compound & space group & system & theory & mean nearest-neighbour (NN) distance of rhodium for a coordination number of 8 [angstrom] \\
\hline
Y$_{2}$NiRh & Pmmn & 2/2 SL & DFT-r2SCAN & 2.805 \\